According to HSE06 ΔSCF on r²SCAN geometries, C substituting for O paired with C substituting for O (CO–CO) in monoclinic hafnium oxide (P2$_1$/c) (charge +2, on the O site with 3 Hf at 2.04 to 2.14 Å, atom: Hf with 5 O at 2.03 to 2.12 Å and 2 C at 2.34 to 2.35 Å, 2.3 Å from the defect) (remark: such values missed their lab check, which had only other elements; the frozen core may make Hf's shifts 10 to 20% too large) has a Hf 4f core-electron binding energy shift (ΔCEBE) relative to the pristine lattice of 0.56 eV.

According to PBEsol ΔSCF on HSE06 geometries, a Hf atom (bonded to 7 O at 1.95 to 2.81 Å; 1.2 Å into the orthorhombic HfO2 from the interface) in a stack of o-HfO$_2$(100)/a-Al$_2$O$_3$ heterostructure (remark: atoms' shifts narrowly missed their lab check; one small model of the interface; the frozen core made Hf's shifts 21% too large in test molecules) has a Hf 4f core-electron binding-energy shift ΔE$_b$ against the site-averaged value inside orthorhombic HfO$_2$ of -0.13 eV, an initial-state part of the Hf 4f shift (relative to the mean line inside the orthorhombic HfO2) of -0.22 eV and a final-state (screening) part of the Hf 4f shift (relative to the mean line inside the orthorhombic HfO2) of 0.09 eV.

According to r²SCAN ΔSCF on HSE06 geometries, a Hf atom (bonded to 1 H at 2.00 Å and 7 O at 2.06 to 2.31 Å; bonded to the added H; 4.1 Å into the monoclinic HfO2 from the interface) at interstitial H (charge -1; 4.5 Å into the monoclinic HfO2 from the interface) in a stack of monoclinic HfO2(001) on amorphous SiO2 (remark: atoms' shifts narrowly missed their lab check; one small model of the interface; the frozen core made Hf's shifts 21% too large in test molecules) has a Hf 4f BE shift vs. the same atom without the defect of -0.50 eV.

At the HSE06 ΔSCF on r²SCAN geometries level, the Hf vacancy (VHf) in HfZrO$_4$ (HZO) (Pc) (polar orthorhombic phase, Hf and Zr in alternate (001) planes, charge -2, atom: Hf with 6 O at 2.01 to 2.22 Å, 3.9 Å from the defect) (remark: such values missed their lab check, which had only other elements; the frozen core may make Hf's shifts 10 to 20% too large) shows a Hf 4f core-electron binding energy shift (ΔCEBE) relative to the pristine lattice of -0.12 eV.

According to LAK ΔSCF on r²SCAN geometries, a Hf atom (bonded to 7 O at 2.01 to 2.81 Å; 3.1 Å into the monoclinic HfO2(010) from the electrode's outer plane) in a stack of TiN(001)/m-HfO$_2$(010)/TiN(001) stack with 7.5 extra O atoms per nm² (remark: atoms' shifts narrowly missed their lab check; one small model of the interface; the shift's zero is unsure by a few tenths of an eV; the frozen core made Hf's shifts 21% too large in test molecules) has a Hf 4f CLS vs. mean BE in m-HfO$_2$(010) at 3–5.5 Å from the metal of -0.07 eV.